Computed values

Q: What does G0W0@ωB97X-D3(BJ)//ωB97X-D3(BJ) give for gaseous WBr6 (name: tungsten hexabromide) (remark: not checked against measurements)?
A: The ionization energy of occupied level 1, counted from the highest, degenerate levels grouped is 9.9 eV, the ionization energy of occupied level 2, counted from the highest, degenerate levels grouped is 10.5 eV, the ionization energy of occupied level 3, counted from the highest, degenerate levels grouped is 10.7 eV, the ionization energy of occupied level 4, counted from the highest, degenerate levels grouped is 12.5 eV, the ionization energy of occupied level 5, counted from the highest, degenerate levels grouped is 13.2 eV and the ionization energy of occupied level 6, counted from the highest, degenerate levels grouped is 13.9 eV.

Q: What does G0W0@ωB97X-D3(BJ)//ωB97X-D3(BJ) give for gaseous NbO(OMe)3 (name: trimethoxooxoniobium) (remark: not checked against measurements)?
A: The ionization energy of occupied level 1, counted from the highest, degenerate levels grouped is 10.6 eV, the ionization energy of occupied level 2, counted from the highest, degenerate levels grouped is 10.9 eV, the ionization energy of occupied level 3, counted from the highest, degenerate levels grouped is 11.5 eV, the ionization energy of occupied level 4, counted from the highest, degenerate levels grouped is 12.2 eV, the ionization energy of occupied level 5, counted from the highest, degenerate levels grouped is 12.6 eV and the ionization energy of occupied level 6, counted from the highest, degenerate levels grouped is 15.3 eV.

Task: estimate the G0W0@ωB97X-D3(BJ)//ωB97X-D3(BJ) result for gaseous RuCl(CO)4 (name: tetracarbonylchlororuthenium) (remark: not checked against measurements).
Answer: ionization energy of occupied level 1, counted from the highest, degenerate levels grouped 7.8 eV, ionization energy of occupied level 2, counted from the highest, degenerate levels grouped 9.6 eV, ionization energy of occupied level 3, counted from the highest, degenerate levels grouped 9.8 eV, ionization energy of occupied level 4, counted from the highest, degenerate levels grouped 9.8 eV, ionization energy of occupied level 5, counted from the highest, degenerate levels grouped 10.4 eV and ionization energy of occupied level 6, counted from the highest, degenerate levels grouped 10.7 eV

Task: estimate the G0W0@ωB97X-D3(BJ)//ωB97X-D3(BJ) result for gaseous Cu(acac)(NMe3) (name: (acetylacetonato)(trimethylamine)copper) (remark: not checked against measurements).
Answer: ionization energy of occupied level 1, counted from the highest, degenerate levels grouped 6.8 eV, ionization energy of occupied level 2, counted from the highest, degenerate levels grouped 7.7 eV, ionization energy of occupied level 3, counted from the highest, degenerate levels grouped 8.1 eV, ionization energy of occupied level 4, counted from the highest, degenerate levels grouped 8.3 eV, ionization energy of occupied level 5, counted from the highest, degenerate levels grouped 8.5 eV and ionization energy of occupied level 6, counted from the highest, degenerate levels grouped 9.6 eV

Task: estimate the G0W0@ωB97X-D3(BJ)//ωB97X-D3(BJ) result for gaseous ScMe3 (name: trimethylscandium) (remark: not checked against measurements).
Answer: ionization energy of occupied level 1, counted from the highest, degenerate levels grouped 9.0 eV, ionization energy of occupied level 2, counted from the highest, degenerate levels grouped 10.0 eV, ionization energy of occupied level 3, counted from the highest, degenerate levels grouped 13.3 eV, ionization energy of occupied level 4, counted from the highest, degenerate levels grouped 13.4 eV, ionization energy of occupied level 5, counted from the highest, degenerate levels grouped 21.1 eV and ionization energy of occupied level 6, counted from the highest, degenerate levels grouped 38.5 eV

Q: What does G0W0@ωB97X-D3(BJ)//ωB97X-D3(BJ) give for gaseous Sn(allyl)Cl3 (name: (allyl)trichlorotin)?
A: The ionization energy of occupied level 1, counted from the highest, degenerate levels grouped is 9.9 eV.

Q: What does G0W0@ωB97X-D3(BJ)//ωB97X-D3(BJ) give for gaseous ZrCl4(NHMe2) (name: tetrachloro(dimethylamine)zirconium) (remark: not checked against measurements)?
A: The ionization energy of occupied level 1, counted from the highest, degenerate levels grouped is 11.1 eV, the ionization energy of occupied level 2, counted from the highest, degenerate levels grouped is 11.2 eV, the ionization energy of occupied level 3, counted from the highest, degenerate levels grouped is 11.6 eV, the ionization energy of occupied level 4, counted from the highest, degenerate levels grouped is 12.1 eV, the ionization energy of occupied level 5, counted from the highest, degenerate levels grouped is 12.4 eV and the ionization energy of occupied level 6, counted from the highest, degenerate levels grouped is 12.9 eV.

Task: estimate the G0W0@ωB97X-D3(BJ)//ωB97X-D3(BJ) result for gaseous CHFCl2 (name: dichlorofluoromethane).
Answer: ionization energy of occupied level 1, counted from the highest, degenerate levels grouped 12.0 eV, ionization energy of occupied level 2, counted from the highest, degenerate levels grouped 12.4 eV, ionization energy of occupied level 3, counted from the highest, degenerate levels grouped 13.1 eV, ionization energy of occupied level 4, counted from the highest, degenerate levels grouped 14.6 eV, ionization energy of occupied level 5, counted from the highest, degenerate levels grouped 15.0 eV and ionization energy of occupied level 6, counted from the highest, degenerate levels grouped 17.9 eV

Task: estimate the G0W0@ωB97X-D3(BJ)//ωB97X-D3(BJ) result for gaseous Ta(O)H(OiPr)2 (name: hydridodiisopropoxooxotantalum) (remark: not checked against measurements).
Answer: ionization energy of occupied level 1, counted from the highest, degenerate levels grouped 10.7 eV, ionization energy of occupied level 2, counted from the highest, degenerate levels grouped 10.8 eV, ionization energy of occupied level 3, counted from the highest, degenerate levels grouped 11.1 eV, ionization energy of occupied level 4, counted from the highest, degenerate levels grouped 11.1 eV, ionization energy of occupied level 5, counted from the highest, degenerate levels grouped 11.6 eV and ionization energy of occupied level 6, counted from the highest, degenerate levels grouped 11.8 eV

Task: estimate the G0W0@ωB97X-D3(BJ)//ωB97X-D3(BJ) result for gaseous SiF3(NMe2) (name: (dimethylamino)trifluorosilane).
Answer: ionization energy of occupied level 1, counted from the highest, degenerate levels grouped 9.9 eV, ionization energy of occupied level 2, counted from the highest, degenerate levels grouped 13.6 eV, ionization energy of occupied level 3, counted from the highest, degenerate levels grouped 13.9 eV, ionization energy of occupied level 4, counted from the highest, degenerate levels grouped 14.6 eV, ionization energy of occupied level 5, counted from the highest, degenerate levels grouped 15.4 eV and ionization energy of occupied level 6, counted from the highest, degenerate levels grouped 15.6 eV

Q: What does G0W0@ωB97X-D3(BJ)//ωB97X-D3(BJ) give for gaseous Al(acac)2 (name: bis(acetylacetonato)aluminium) (remark: not checked against measurements)?
A: The ionization energy of occupied level 1, counted from the highest, degenerate levels grouped is 5.1 eV, the ionization energy of occupied level 2, counted from the highest, degenerate levels grouped is 8.2 eV, the ionization energy of occupied level 3, counted from the highest, degenerate levels grouped is 8.7 eV, the ionization energy of occupied level 4, counted from the highest, degenerate levels grouped is 9.9 eV, the ionization energy of occupied level 5, counted from the highest, degenerate levels grouped is 10.0 eV and the ionization energy of occupied level 6, counted from the highest, degenerate levels grouped is 10.1 eV.

Task: estimate the G0W0@ωB97X-D3(BJ)//ωB97X-D3(BJ) result for gaseous MoCl(NCMe)2 (name: bis(acetonitrile)chloromolybdenum) (remark: not checked against measurements).
Answer: ionization energy of occupied level 1, counted from the highest, degenerate levels grouped 7.8 eV, ionization energy of occupied level 2, counted from the highest, degenerate levels grouped 8.8 eV, ionization energy of occupied level 3, counted from the highest, degenerate levels grouped 9.0 eV, ionization energy of occupied level 4, counted from the highest, degenerate levels grouped 9.1 eV, ionization energy of occupied level 5, counted from the highest, degenerate levels grouped 11.4 eV and ionization energy of occupied level 6, counted from the highest, degenerate levels grouped 11.6 eV

Task: estimate the G0W0@ωB97X-D3(BJ)//ωB97X-D3(BJ) result for gaseous MoOCl2 (name: dichlorooxomolybdenum) (remark: not checked against measurements).
Answer: ionization energy of occupied level 1, counted from the highest, degenerate levels grouped 9.6 eV, ionization energy of occupied level 2, counted from the highest, degenerate levels grouped 10.1 eV, ionization energy of occupied level 3, counted from the highest, degenerate levels grouped 12.1 eV, ionization energy of occupied level 4, counted from the highest, degenerate levels grouped 12.4 eV, ionization energy of occupied level 5, counted from the highest, degenerate levels grouped 12.5 eV and ionization energy of occupied level 6, counted from the highest, degenerate levels grouped 12.7 eV

Task: estimate the G0W0@ωB97X-D3(BJ)//ωB97X-D3(BJ) result for gaseous CoI (name: cobalt monoiodide) (remark: not checked against measurements).
Answer: ionization energy of occupied level 1, counted from the highest, degenerate levels grouped 8.2 eV, ionization energy of occupied level 2, counted from the highest, degenerate levels grouped 8.6 eV, ionization energy of occupied level 3, counted from the highest, degenerate levels grouped 8.9 eV, ionization energy of occupied level 4, counted from the highest, degenerate levels grouped 9.4 eV, ionization energy of occupied level 5, counted from the highest, degenerate levels grouped 9.4 eV and ionization energy of occupied level 6, counted from the highest, degenerate levels grouped 10.4 eV

Task: estimate the G0W0@ωB97X-D3(BJ)//ωB97X-D3(BJ) result for gaseous CuF(OH) (name: fluoro(hydroxo)copper) (remark: not checked against measurements).
Answer: ionization energy of occupied level 1, counted from the highest, degenerate levels grouped 11.9 eV, ionization energy of occupied level 2, counted from the highest, degenerate levels grouped 12.2 eV, ionization energy of occupied level 3, counted from the highest, degenerate levels grouped 12.3 eV, ionization energy of occupied level 4, counted from the highest, degenerate levels grouped 12.4 eV, ionization energy of occupied level 5, counted from the highest, degenerate levels grouped 12.5 eV and ionization energy of occupied level 6, counted from the highest, degenerate levels grouped 12.8 eV

Q: What does G0W0@ωB97X-D3(BJ)//ωB97X-D3(BJ) give for gaseous WFCl2 (name: dichlorofluorotungsten) (remark: not checked against measurements)?
A: The ionization energy of occupied level 1, counted from the highest, degenerate levels grouped is 8.7 eV, the ionization energy of occupied level 2, counted from the highest, degenerate levels grouped is 8.7 eV, the ionization energy of occupied level 3, counted from the highest, degenerate levels grouped is 9.7 eV, the ionization energy of occupied level 4, counted from the highest, degenerate levels grouped is 12.5 eV, the ionization energy of occupied level 5, counted from the highest, degenerate levels grouped is 12.9 eV and the ionization energy of occupied level 6, counted from the highest, degenerate levels grouped is 13.3 eV.